First-principles data

## ordered Hf₀.₅Zr₀.₅O₂ (P1̄, #2), Tiᵢ defect, chemically ordered alloy
r2SCAN meta-GGA results
remark: the spin is unsure; a lower state may be missing
no. of unpaired electrons for defect charge -1: 1
no. of unpaired electrons for defect charge -2: 0.0

## ordered Mg₀.₁₂₅Zn₀.₈₇₅Se (F4̄3m, #216), C_Mg defect, chemically ordered alloy
r2SCAN meta-GGA results
no. of unpaired electrons for defect charge +2: 0.0
no. of unpaired electrons for defect charge +1: 1
no. of unpaired electrons for defect charge 0: 0.0
m_loc(C), q = +1, PAW-sphere projection: 0.41 μ_B

## Ga3AlP4 (P-43m), Hf on Al's site, an ordered alloy
r2SCAN meta-GGA results
remark: the spin is unsure
no. of unpaired electrons for defect charge +1: 0.0
no. of unpaired electrons for defect charge 0: 1
no. of unpaired electrons for defect charge -1: 2
m_loc(Hf), q = 0, PAW-sphere projection: 0.39 μ_B
m_loc(Hf), q = -1, PAW-sphere projection: 0.63 μ_B

## boron carbide (Cm, #8), Pdᵢ defect
r2SCAN meta-GGA results
remark: the spin is unsure; a lower state may be missing
no. of unpaired electrons for defect charge +2: 0.0
no. of unpaired electrons for defect charge +1: 1
no. of unpaired electrons for defect charge 0: 0.0
no. of unpaired electrons for defect charge -2: 0.0
m_loc(Pd), q = +1, PAW-sphere projection: 0.29 μ_B